Simulation summary

## cleavage of the Y–O bond by HF in water for the YCl₂(H₂O)-OY(OH)₂(H₂O) cluster model of Y₂O₃, explicit solvation by 3 further H2O, 1 mol dm⁻³ etchant, mechanism in which the metal first coordinates the new ligand
LC-ωPBE-D3(BJ)/SMD//B3LYP-D4 results
remark: this method missed its lab check; the change with temperature is unreliable; the metal has fewer neighbors than in many solids, so may react far more easily than its film; the metal may hold too few waters; ωB97M-V's barriers on metals are below measured ones; forms with a further bridge, which can be much lower, were left out
base-10 logarithm of the per-bond Eyring rate in s⁻¹ at 80 °C and an etchant concentration of 1 mol L⁻¹: 6.7

## wurtzite CdSe, In substitutional on Cd
DD-RSH-CAM + a hydrogenic model with r2SCAN's band mass results
remark: spin-orbit coupling matters here, and is left out; this method missed its lab check
donor level (+/0) above Ev: 2.09 eV
donor level (+/0) below Ec: 0.02 eV